Computed values

crystal, symmetry, system, functional, remark, result
H-terminated Si(111) (one H per surface Si atom), -, "band of the Mo-Cl stretch of Cl bonded to Mo (mixed with the skeletal bend at Mo bonded to Cl, two O and Si; one mode per cell) at the reacting site after the step Si-H* + MoO2Cl2 → Si-MoO2Cl* + HCl, supercell cross-section 1.2 nm²", rev-vdW-DF2, not checked against measurements; the product may have lower forms, per-cell infrared absorption intensity for light polarized normal to the surface 14 km/mol
wurtzite GaN, #186, "vacant N site adjacent to Ga-site Sn, charge +2, atom: N with 3 Ga at 1.96 to 1.97 Å and 1 Sn at 2.10 Å, 2.1 Å from the defect", PBEsol ΔSCF on r²SCAN geometries, such values missed their lab check, change in nitrogen 1s binding energy from its perfect-crystal value 0.78 eV
Mn_W-V_S defect pair in a free-standing 2H-WS2 monolayer, -, -, rev-vdW-DF2, "its spin or shape changed in this method; a lower bound, as the guest's own compounds aren't counted; not checked against measurements", "E_f(q = 0), W-rich, μ_Mn = μ(α-Mn) 2.59 eV; E_f(q = 0), S-rich, μ_Mn = μ(α-Mn) 1.35 eV"
the reaction H2* → 2 H* on Si/Ti-terminated Ti5Si3(0001), -, -, RPBE//rev-vdW-DF2, not checked against measurements; the program warned about an electronic state; its magnetic state may differ from rev-vdW-DF2's, reaction energy for separately adsorbed reactants and products -2.16 eV
C, Fd-3m, "Au on C's site, charge -1, 2 unpaired electrons, no free-carrier scattering, 1e20 defects/cm³", PBEsol (partly with r²SCAN force constants) + T-matrix and Boltzmann transport, "the same calculation in r2SCAN missed its lab check on dopants that give free carriers; leaves out scattering by the defect's spin or reorientation; rough, as its spin state depends on the k-points", defect contribution to the mean phonon scattering rate at 4 THz 83 ns⁻¹; defect contribution to the mean phonon scattering rate at 6 THz 88 ns⁻¹; defect contribution to the mean phonon scattering rate at 8 THz 97 ns⁻¹; defect contribution to the mean phonon scattering rate at 12 THz 240 ns⁻¹; defect contribution to the mean phonon scattering rate at 16 THz 170 ns⁻¹; defect contribution to the mean phonon scattering rate at 24 THz 130 ns⁻¹
gas-phase ion-pair formation e⁻ + TaCl(NMe2) → TaCl⁺ + NMe2⁻ + e⁻, -, -, PBE0-D3(BJ)//ωB97X-D3(BJ), not checked against measurements; a ground state's spin is unsure, thermodynamic threshold energy at 0 K 11.17 eV
nitrogen substituting for oxygen in amorphous indium gallium oxide with In:Ga = 3:1, -, "on a threefold-coordinated O site with Ga (1.84, 1.88 Å) and In (2.18 Å) neighbors in the pristine host", DD-PBE0, "a learned potential made the glass; not checked against measurements, and a related check on crystals missed; one site in one model", E_CBM - E(+1/−1) 0.77 eV; E(+1/−1) - E_VBM 2.23 eV
TaCl5 adsorbed on the (110) facet of Al3Ta with Al as the terminating layer, -, -, detailed balance with unit sticking on r²SCAN+rVV10//rev-vdW-DF2, the same calculation in rev-vdW-DF2 missed its lab check on binding energies, log₁₀ of the desorption rate coefficient in s⁻¹ at 200 °C -9.1; log₁₀ of the desorption rate coefficient in s⁻¹ at 300 °C -4.5; log₁₀ of the desorption rate coefficient in s⁻¹ at 400 °C -1.4
layered hexagonal (held flat) GaN with Sc on 50% of the cation sites, -, "clamped to the wurtzite phase's (0001) plane at -2% biaxial strain, one quasi-random Ga24Sc24N48 cell", DFT-PBEsol, not checked against measurements, unit-cell dimension a 3.313 Å; lattice constant c 4.802 Å
Ga-Zn-O in the amorphous phase (Ga:Zn at. ratio 1:1), -, "Zn atom (neighbours O at 1.92, 1.94, 2.08 and 2.30 Å; nearest metal Ga at 2.79 Å; 5.45 Å from the defect) at an O vacancy holding one H (charge 0; as H on metal; the missing O was bonded to 2 Ga and 1 Zn; nearest metals Zn at 1.8 Å, Ga at 1.9 Å, Zn at 2.5 Å, Ga at 2.8 Å and Ga at 3.3 Å)", HSE06 on r²SCAN geometries, a learned potential made the glass; this form is never the stable one in HSE06, local s spin magnetization inside the PAW sphere 0.005 electrons; p contribution to the atom's net spin in its projector augmented-wave (PAW) sphere 0.014 electrons; d contribution to the atomic spin moment inside the PAW sphere 0.026 electrons
the aqueous oxidation of the Si-Ge bond of Si(OSiH3)2(GeH3)-GeH3 (a cluster model of SiGe under its native oxide) by HO2⁻, -, "3 further explicit waters, etchant at 1 mol/L, multistep oxidation", LC-ωPBE-D3(BJ)/SMD//B3LYP-D4, "this method missed its lab check; no saddle was found, so a constrained structure stands in for it", free energy of the Si–O bond-forming transition state TS1 relative to the isolated reactants at 25 °C 36.3 kJ mol⁻¹
OH adsorbed on TiN(111) with a full monolayer of O at the next N lattice sites and 1/3 ML H bonded to the O, -, "molecular adsorbate, areal density 1.08 nm⁻²", RPA@PBEsol//r²SCAN+rVV10, "not checked against measurements; an idealized termination; at best metastable, as a reacted form is lower in r2SCAN+rVV10; a bond of the surface opens", adsorbate binding energy E_b (more negative = stronger binding) -2.55 eV
t-phase HfO2 (P42/nmc) doped with 6.25% Gd (cation-site basis) and 3.12% F (anion-site basis), -, "zero pressure, one Hf30Gd2O62F2 SQS", hybrid DFT (HSE06), "not checked against measurements; the tetragonal cell is distorted, and is tetragonal only on average", shortest edge length of the pseudo-cubic unit cell 5.094 Å; second-longest pseudocubic lattice parameter 5.114 Å; longest pseudocubic lattice constant 5.237 Å
hydrogenated amorphous silicon carbonitride (SiCN:H) with 39% H (modelled as Si36N22C28H54), -, "reaction Si-N + NH3 → Si-NH2 + H-N of one molecule with one Si-N bond, at one 1.72 Å bond picked as typical, with the attacked Si bonded to 3 N and 1 C, and the leaving N to 1 H and 2 Si at angles of 118° and 128° to the bond", r²SCAN+rVV10, the glass is a bond-switching model, ΔZPE of the pre-reaction complex (vs. free molecule + bare glass) 0.08 eV
amorphous InGaZnO4, -, "In atom (bonded to 5 O; 3.72 Å from the defect) at an O vacancy holding one H (charge -1; as H on metal; the missing O was bonded to 1 Ga and 3 Zn; nearest metals Zn at 1.8 Å, Zn at 1.9 Å, Zn at 2.0 Å, Ga at 3.0 Å and In at 3.3 Å)", DFT (r2SCAN), "such values missed their lab check, which had only other elements; a learned potential made the glass; it may ionize in a larger cell; metals trap two of the electrons, and in HSE06 such forms are almost never as stable as charge +1; the sign means little, as η is near 1", ¹¹⁵In quadrupole coupling C_Q (eQV_zz/h) 314 MHz; η_Q 0.90
w-AlN, -, "H at an interstitial site adjacent to Al-site Ge, defect charge of 0", DFT (r2SCAN), -, q_Bader(Al) averaged over 2 atoms 3.3 Å from the defect center 2.42 e; Bader partial charge q on one aluminum atom lying 3.4 Å from the defect center 2.41 e; Bader partial charge q on one aluminum atom lying 3.9 Å from the defect center 2.42 e; Bader partial charge q on one aluminum atom lying 4.4 Å from the defect center 2.41 e; Bader partial charge q on one aluminum atom lying 4.6 Å from the defect center 2.41 e
ligand redistribution WF6(g) + SiH(CH3)3(g) → WHF5(g) + SiF(CH3)3(g), -, -, ωB97X-D3(BJ), -, ΔS of reaction at 1 bar and 298 K 37.8 J/(mol K); ZPE contribution to the enthalpy of reaction -1.1 kJ mol⁻¹
the reaction Ti(CH3)Cl3* + AlH2* → Ti(CH3)Cl2* + AlH2Cl* on Al-terminated γ-TiAl(110), -, -, r²SCAN+rVV10//rev-vdW-DF2, this method puts whole depositions too far uphill; a bond is so stretched that an adsorbate may be little more than its pieces; the energy of spin polarization is rev-vdW-DF2's; the slab's lower magnetic state isn't used, reaction energy for separately adsorbed reactants and products 0.03 eV
amorphous In-Ga-Zn-O (In:Ga:Zn = 3:1:1), -, "O atom (bonded to 3 In and 1 Ga; to 3 In and 1 Zn without the defect; 3.85 Å from the defect) at an O vacancy holding one H (charge +1; as H on metal; the missing O was bonded to 1 In and 3 Zn; nearest metals Zn at 2.0 Å, Zn at 2.1 Å, Zn at 2.4 Å, In at 2.5 Å and In at 3.0 Å)", DFT (r2SCAN), "not checked against measurements; a learned potential made the glass; without the cell's charged background, about 0.2 eV higher per unit of positive charge; with the core hole its sign may differ", O 1s XPS binding energy shift (initial-state approximation) referenced to the mean of all O sites in the defect-free film -0.62 eV; initial-state ΔBE(O 1s) vs. the same atom without the defect 0.11 eV
low-cristobalite SiO2 (101) facet terminated by single silanols at 4.9/nm², -, "O atom (in C4H10AlO4; bonded to H and O; accepting an H bond from O, donating an H bond to O) of the adsorbed product of the step O-AlMe(OiPr)* + O3 → O-Al(OiPr)(CH2-OOOH)* (earlier: AlMe2(OiPr) monomer binds at O-H and loses Me as CH4), coverage = 0.61/nm2", r²SCAN ΔSCF on r²SCAN+rVV10 geometries, not checked against measurements; the product may have lower forms, initial-state contribution to the O 1s core-level shift relative to O bonded to O in gas-phase O3 -0.46 eV
Si3N4 on the polar faces of GaN, -, N atom (bonded to 2 Si at 1.73 to 1.75 Å and 1 Ga at 1.94 Å; 3.1 Å from the defect's centre; 1.2 Å into the amorphous Si3N4 from the interface at the Ga face (0001) of GaN) at an N vacancy (charge -1; 1.4 Å into the GaN from the interface at the Ga face (0001) of GaN) in a stack, r²SCAN ΔSCF on HSE06 geometries, atoms' shifts narrowly missed their lab check; one small model of the interface; includes this model's interface dipole, N 1s BE shift (reference: mean line position inside defect-free GaN) -0.83 eV
OSG network (SiCOH) of composition Si30C10O55H30 with a third as many CH3 groups as silicon atoms, -, "reaction Si-CH3 + HCl → Si-Cl + CH4 of one molecule with one Si-CH3 bond, reactant state with the molecule at one bond selected as typical: 1.84 Å long, 3 O and 1 C on the attacked Si, 3 H and 1 Si on the outgoing C, whose other bonds lie at 107°, 113° and 114° to it", r²SCAN+rVV10, the glass is a bond-switching model, net atomic charge on the attacked Si (Bader) 3.15 e; QTAIM charge of the leaving C atom -0.77 e; Bader charge on the Cl atom of the molecule -0.34 e; net Bader charge on the transferring H 0.33 e
W2C, #162, -, optB86b-vdW on r²SCAN geometries, -, formation energy (against diamond) -0.07 eV atom⁻¹
bare Mo(110), -, "reaction MoO2(acac)2 → C10H13MoO6* + H* (by C-H scission; MoO2(acac)2 = bis(acetylacetonato)dioxomolybdenum) at a full inhibitor layer of aniline (bound by aniline → C6H6N* + ½ H2; 2.6 per nm²), 1.54 nm² cell", optB88-vdW//r²SCAN+rVV10, not checked against measurements, "apparent activation energy relative to the separated reactants 0.27 eV; ΔE‡ (from the adsorbed state) 1.61 eV; change in transition-state energy on inhibition, inhibited minus uninhibited, most favourable site on each surface 6.00 eV"
solution-phase equilibrium [Ga(C4H5O6)(H2O)5]²⁺ ⇌ [Ga(C4H4O6)(H2O)4]⁺ + H⁺ + H2O (solvent: water), -, "ligand, in any protonation state: L-tartrate", r²SCAN-D4/SMD//B3LYP-D4 with 12 explicit outer waters, the same calculation in ωB97M-V/SMD missed its lab check; the method's mean absolute error on like measurements is 2.6 log units, acidity constant pK_a at 25 °C -0.9
"hydroxylated monoclinic ZrO2(-111), with 4.5 bridging OH per nm²", -, "surface O atom (bonded to Zr, and to Zr of the adsorbate; accepting an H bond from O; 0.4 Å above the adsorbate-free surface's top heavy atom) beside the adsorbed product of the step O-H* + Zr(NMe2)4 → O-Zr(NMe2)3* + HNMe2, coverage 0.75 per nm²", r²SCAN ΔSCF on r²SCAN+rVV10 geometries, "its lab check passed, but had no case like this; the product may have lower forms", "O 1s binding energy (referenced to the vacuum level of the adsorbate-free surface, calibrated to one measured line) 534.42 eV; XPS chemical shift of O 1s from the substrate component -0.24 eV; initial-state component of the O 1s binding energy shift with respect to the substrate line -0.21 eV; ΔBE_final(O 1s) vs. substrate peak -0.03 eV"
Mg-substituted polar orthorhombic ZrO2 with Mg on 3.12% of cation sites and 1.56% of the O sites vacant to compensate it, -, "(111) film, +3% biaxial strain, Zr31MgO63 SQS cell, homogeneous polarization switching with polar and spacer layers interchanged", HSE06 on r²SCAN+rVV10 geometries, not checked against measurements; the polar phase is strongly distorted, ferroelectric switching energy barrier 12.8 meV per formula unit
gaseous MnCl(CO)2⁺, -, "sextet, cation of: dicarbonylchloromanganese", ωB97X-D3(BJ), -, ZPE 0.416 eV; lowest vibrational frequency in the harmonic approximation 30 cm-1; highest vibrational frequency in the harmonic approximation 2355 cm-1
gas-phase dissociative electron attachment e⁻ + SiMe(NEt2) → SiMe + NEt2⁻, -, -, ωB97M-V//ωB97X-D3(BJ), not checked against measurements, thermodynamic threshold energy at 0 K 3.35 eV
"near-interfacial N-DB (backed by 2 Si, H added) in the Si3N4/Si(001) stack", -, at a depth of 0.6 Å in amorphous Si3N4 from interface 2, DFT (r2SCAN), one site in one model; shallow levels aren't counted; a lower structure may be missing, thermodynamically stable charge state across the entire band gap of Si 0.00 e
WO3, P21/c, Ge on W's site, DD-RSH-CAM, -, "r_min(Ge–O), charge state q = -2 1.78 Å; displacement of Ge from the lattice site in charge state -2 0.06 Å"
"[Y(OH)4(H2O)2]⁻(aq) → [Y(OH)4(H2O)]⁻(aq) step (octahedral → TBP, both in the singlet state)", -, balanced with H2O(l), ωB97M-V/SMD//B3LYP-D4 with 12 explicit outer waters and a learned potential's vibrations, not checked against measurements; unsure by about 10 kJ/mol, "standard Gibbs energy change (ΔG°, 25 °C) 23.0 kJ mol⁻¹"